Simulation summary

[rev-vdW-DF2] Mg4Ag2Au4InHg (P2/m): DOS near EF (about ±0.4 eV) = 0.258 states/eV per atom
[HISS] Zr6Sn2O (P4/mnc), Hf substituting for Zr (13-fold site), 1 in 24: DOS near EF (about ±0.4 eV) = 0.455 states/eV per atom
[hybrid DFT (HSE06)] T′-lanthanum copper oxide (I4/mmm), P_O (4-fold site), 1/20 substitution: DOS near EF (about ±0.4 eV) = 0.012 states/eV per atom
[hybrid DFT (HSE06)] intermetallic Mg19Sn2In3 (P1), near configuration: DOS near EF (about ±0.4 eV) = 0.372 states/eV per atom